pristine CoO(100) surface, reaction Co(CH3COO)2* + 2 H* (on O) → Co vacancy holding 2 H + Co(CH3COO)2(g) at a top Co atom (originally bonded to 5 O), cell area 1.42 nm²; HSE06-D3(BJ)//r2SCAN+rVV10 (remark: not checked against measurements; a structure isn't fully relaxed; another spin state is close in energy); energy to desorb the etch product: 3.05 eV
surface-chlorinated monoclinic HfO2(-111) (Cl coverage: 9.2 atoms/nm²), reaction Hf(NH2)2* + 2 Cl* → Hf vacancy + HfCl2(NH2)2(g) at a top Hf atom (originally bonded to 4 O and 3 Cl), cell area 1.31 nm²; HSE06-D3(BJ)//r2SCAN+rVV10 (remark: not checked against measurements; includes the strain of a crowded layer; may include a rearrangement of the surface); energy to desorb the etch product: 3.39 eV
(110) face of alpha-PdCl2, reaction Pd(acac)2* → Pd vacancy + Pd(acac)2(g) at a top Pd atom (originally bonded to 4 Cl), cell area 1.55 nm²; rev-vdW-DF2//r2SCAN+rVV10 (remark: not checked against measurements; a state may be metastable); energy to desorb the etch product: 2.05 eV
bare MgO(100), reaction Mg(SCH3)2* + 2 H* (on O) → Mg vacancy holding 2 H + Mg(SCH3)2(g) at a top Mg atom (originally bonded to 5 O), 1.41 nm² cell; ωB97M-V//r2SCAN+rVV10 (remark: not checked against measurements; a state may be metastable); energy to desorb the etch product: 3.53 eV
GaF3 (01-12) facet at its site of sixfold coordination, reaction GaBr3* → Ga vacancy + GaBr3(g) at a top Ga atom (originally bonded to 6 F), cell area 2.01 nm²; HSE06-D3(BJ)//r2SCAN+rVV10 (remark: not checked against measurements; a state may be metastable); energy to desorb the etch product: 2.26 eV
HfF4 (100), reaction Hf(OH)* + 3 F* → Hf vacancy + HfF3(OH)(g) at a top Hf atom (originally bonded to 6 F), cell area 1.52 nm²; HSE06-D3(BJ)//r2SCAN+rVV10 (remark: not checked against measurements); energy to desorb the etch product: 3.53 eV
pristine Cr2O3(01-12) surface, reaction Cr(CH3COO)3* + 3 H* (on O) → Cr vacancy holding 3 H + Cr(CH3COO)3(g) at a top Cr atom (originally bonded to 5 O), cell area 1.32 nm²; rev-vdW-DF2//r2SCAN+rVV10 (remark: not checked against measurements; a state may be metastable; the last uptake includes an O atom's return to its site); energy to desorb the etch product: 5.15 eV
α-AlF3(01-12) decorated with a single added AlF3 unit, reaction Al(OH)2* + F* → AlF(OH)2(g) at the added Al atom (originally bonded to 5 F), cell area 1.92 nm²; r2SCAN+rVV10 (remark: not checked against measurements); energy to desorb the etch product: 4.24 eV
SnF4 (001), reaction Sn(NMe3)* + 4 F* → Sn vacancy + SnF4(NMe3)(g) at a top Sn atom (originally bonded to 6 F), cell area 1.65 nm²; HSE06-D3(BJ)//r2SCAN+rVV10 (remark: not checked against measurements); energy to desorb the etch product: 4.19 eV
MgF2 (110), reaction Mg(NMe3)* + 2 F* → Mg vacancy + MgF2(NMe3)(g) at a top Mg atom (originally bonded to 5 F), cell area 1.58 nm²; r2SCAN+rVV10 (remark: not checked against measurements); energy to desorb the etch product: 6.25 eV
Co(0001) with an adatom, reaction Co(hfac)2* → Co(hfac)2(g) at the added Co atom (originally bonded to 3 Co), cell area 1.31 nm²; RPBE//r2SCAN+rVV10 (remark: not checked against measurements; another spin state is close in energy; crowded by its periodic images); energy to desorb the etch product: -1.51 eV
fluorinated monoclinic ZrO2(-111) surface at a F coverage of 18.0 nm⁻², reaction Zr(py)2* + 4 F* → Zr vacancy + ZrF4(py)2(g) (py = pyridine) at a top Zr atom (originally bonded to 6 F; already out on the surface, 6.4 Å from its lattice site), with surface reconstruction, 1.33 nm² surface cell; RPBE//r2SCAN+rVV10 (remark: not checked against measurements; crowded by its periodic images; includes a rearrangement of the surface; the surface has many rebuilt forms, and lower ones may exist; the surface is metastable, as it has a lower form); energy to desorb the etch product: 0.48 eV
ScF3(100) at its sixfold site, reaction Sc(OCH3)2* + F* → Sc vacancy + ScF(OCH3)2(g) at a top Sc atom (originally bonded to 6 F), 1.62 nm² cell; ωB97M-V//r2SCAN+rVV10 (remark: not checked against measurements; includes a rearrangement of the surface; the vacancy's form may be peculiar to r2SCAN+rVV10); energy to desorb the etch product: 4.83 eV
MnCl2(10-14), reaction Mn(CH3CN)2* + 2 Cl* → Mn vacancy + MnCl2(CH3CN)2(g) at a top Mn atom (originally bonded to 5 Cl), 1.58 nm² cell; r2SCAN+rVV10 (remark: not checked against measurements; a state may be metastable); energy to desorb the etch product: 2.68 eV
beta-ZrF4 (-111), reaction Zr(OCH3)3* + F* → Zr vacancy + ZrF(OCH3)3(g) at a top Zr atom (originally bonded to 6 F), cell area 1.80 nm²; r2SCAN+rVV10 (remark: not checked against measurements; a state may be metastable); energy to desorb the etch product: 3.31 eV
LaCl3 (10-10), reaction LaBr3* → La vacancy + LaBr3(g) at a top La atom (originally bonded to 8 Cl), cell area 1.96 nm²; RPBE//r2SCAN+rVV10 (remark: not checked against measurements); energy to desorb the etch product: 2.12 eV
pristine CuO(111) surface, reaction Cu(Me2amd)2* + 2 H* (on O) → Cu vacancy holding 2 H + Cu(Me2amd)2(g) (Me2amd = N,N'-dimethylacetamidinate) at a top Cu atom (originally bonded to 3 O), cell area 1.39 nm²; r2SCAN+rVV10 (remark: not checked against measurements; a state may be metastable; another spin state is close in energy; crowded by its periodic images; r2SCAN+rVV10 distorts this crystal's cell); energy to desorb the etch product: 3.50 eV
YF3(010) with a single YF3 unit added, reaction Y(CH3)3* → Y(CH3)3(g) at the added Y atom (originally bonded to 6 F), cell area 1.66 nm²; rev-vdW-DF2//r2SCAN+rVV10 (remark: not checked against measurements); energy to desorb the etch product: 2.22 eV
δ-ZnCl2(100), reaction ZnI* + Cl* → Zn vacancy + ZnClI(g) at a top Zn atom (originally bonded to 4 Cl), 1.82 nm² cell; ωB97M-V//r2SCAN+rVV10 (remark: not checked against measurements); energy to desorb the etch product: 2.51 eV
rutile SnO2(110) fluorinated to a coverage of 9.3 F atoms/nm², reaction Sn(OCH3)2* + 2 F* → Sn vacancy + SnF2(OCH3)2(g) at a top Sn atom (originally bonded to 5 O and 1 F), cell area 1.29 nm²; HSE06-D3(BJ)//r2SCAN+rVV10 (remark: not checked against measurements; a state may be metastable; sensitive to the slab's thickness); energy to desorb the etch product: 4.32 eV
CdF2 (111), reaction Cd(HCOO)2* → Cd vacancy + Cd(HCOO)2(g) at a top Cd atom (originally bonded to 7 F), cell area 1.50 nm²; RPBE//r2SCAN+rVV10 (remark: not checked against measurements; a state may be metastable); energy to desorb the etch product: 1.51 eV
InF3 (01-12), reaction In(dmae)* + 2 F* → In vacancy + InF2(dmae)(g) (dmae = 2-dimethylaminoethoxide) at a top In atom (originally bonded to 6 F), cell area 1.17 nm²; ωB97M-V//r2SCAN+rVV10 (remark: not checked against measurements); energy to desorb the etch product: 4.81 eV
β-ZrF4(100) + 1 ZrF4 unit, reaction Zr(OH)3* + F* → ZrF(OH)3(g) at the added Zr atom (originally bonded to 6 F), cell area 1.54 nm²; r2SCAN+rVV10 (remark: not checked against measurements); energy to desorb the etch product: 3.05 eV
beta-PbF2 (111), reaction Pb(py)* + 2 F* → Pb vacancy + PbF2(py)(g) (py = pyridine) at a top Pb atom (originally bonded to 7 F), cell area 1.35 nm²; RPBE//r2SCAN+rVV10 (remark: not checked against measurements; the vacancy's form may be peculiar to r2SCAN+rVV10); energy to desorb the etch product: 2.22 eV
NiF2 (110), reaction NiBr* + F* → Ni vacancy + NiFBr(g) at a top Ni atom (originally bonded to 5 F), cell area 1.20 nm²; HSE06-D3(BJ)//r2SCAN+rVV10 (remark: not checked against measurements; a state may be metastable); energy to desorb the etch product: 4.46 eV
CuCl2 (001), reaction Cu(acnac)2* → Cu vacancy + Cu(acnac)2(g) (acnac = 4-iminopent-2-en-2-olate) at a top Cu atom (originally bonded to 4 Cl), cell area 1.67 nm²; RPBE//r2SCAN+rVV10 (remark: not checked against measurements; a lower magnetic state may exist; a state is an ion pair, not a neutral adsorbed molecule; a state may be metastable; an electron also moves, which the equation doesn't show; its electronic state is in doubt); energy to desorb the etch product: 0.31 eV
CoCl2(10-14) with a single CoCl2 unit added, reaction Co(acac)2* → Co(acac)2(g) at the added Co atom (originally bonded to 4 Cl), cell area 1.49 nm²; rev-vdW-DF2//r2SCAN+rVV10 (remark: not checked against measurements; another spin state is close in energy; its electronic state is in doubt); energy to desorb the etch product: 1.24 eV
MgCl2 (10-14), reaction Mg(dmae)* + Cl* → Mg vacancy + MgCl(dmae)(g) (dmae = 2-dimethylaminoethoxide) at a top Mg atom (originally bonded to 5 Cl), cell area 1.56 nm²; HSE06-D3(BJ)//r2SCAN+rVV10 (remark: not checked against measurements); energy to desorb the etch product: 4.10 eV
fluorinated α-Al2O3 (0001) surface with an F coverage of 10.2 nm⁻², reaction Al(CH3)* + 2 F* → Al vacancy + AlF2(CH3)(g) at a top Al atom (originally bonded to 3 F and 3 O), with surface reconstruction, 1.37 nm² surface cell; r2SCAN+rVV10 (remark: not checked against measurements; a state may be metastable; the surface has many rebuilt forms, and lower ones may exist); energy to desorb the etch product: 4.52 eV
fluorinated anatase TiO2(101), with 10.3 F per nm², reaction Ti(HCOO)3* + F* → Ti vacancy + TiF(HCOO)3(g) at a top Ti atom (originally bonded to 4 O and 2 F), 1.16 nm² cell; r2SCAN+rVV10 (remark: not checked against measurements); energy to desorb the etch product: 3.45 eV
amorphous HfOF2, reaction Hf(py)* + 4 F* → Hf vacancy + HfF4(py)(g) (py = pyridine) at a top Hf atom (originally bonded to 6 F), 1.39 nm² cell; RPBE//r2SCAN+rVV10 (remark: not checked against measurements; a state may be metastable; one site of one small amorphous model); energy to desorb the etch product: 0.48 eV
BaF2(111), reaction Ba(HCOO)2* → Ba vacancy + Ba(HCOO)2(g) at a top Ba atom (originally bonded to 7 F), 1.48 nm² cell; RPBE//r2SCAN+rVV10 (remark: not checked against measurements); energy to desorb the etch product: 3.21 eV